Calculated properties

Compound & Case & Method & Remark & Mean internuclear distance r of the bonds taking part in the stretch [Å] & Cartesian harmonic force constant k coupling the two atoms along their bond [eV/Å²] & Relative contribution of the named vibration to the band [%] \\
\hline
bare Cu2O(111) & band of the Cu-O stretch of O bonded to three Cu and Hf (mixed with the symmetric Hf-O stretch of O bonded to three Cu and Hf; the higher in wavenumber of 2 such; one mode per cell) at the reacting site after the step HfCl4 → HfCl3* + Cl*, 1.2 nm² cell & r2SCAN+rVV10 & another termination may be more stable; the product may have lower forms & 1.918 & 6.8 & 51 \\